When tetragonal BaNi2As2 (space group #139) is calculated with r²SCAN, the bulk modulus is 70 GPa.
When Zn5Al7(01-14) (space group #164) is calculated with r²SCAN, the specific surface energy is 0.77 J m⁻².
We ran r²SCAN+rVV10 on PdZnIn (space group #63) and found that its enthalpy of formation is -0.45 eV/atom.
When ScGaO3 (space group #12) is calculated with r²SCAN, the calculated energy gap is 4.18 eV.